First-principles data

| crystal | symmetry | system | functional | calculated minimum direct band gap [eV] |
|---|---|---|---|---|
| InAl3P4 | P3m1, no. 156 | +2.25% shear, axes [0001] and [1-100] | WC | 1.624 |
| Mg2CdZnSe4 | Cm, no. 8 | +1.6% biaxial strain parallel to (001) | DD-r2SCANH | 3.165 |
| In2Ga5P3As4 | R3m, no. 160 | - | DFT-r2SCAN | 0.970 |
| Sr2AuBi | Fm-3m | - | TM | 0.451 |